Simulation summary

When isolated Pb atom on defective free-standing ML GaSe (one V_Se, upper face) (adsorption geometry, approach from the underside) is calculated with r²SCAN+rVV10, the Bader charge on the Pb atom is 0.59 e, the Hirshfeld moment on Pb is 0.76 μ_B, the total spin magnetic moment is 0.0 μ_B and the distance of closest approach between Pb and Se atoms is 2.86 Å.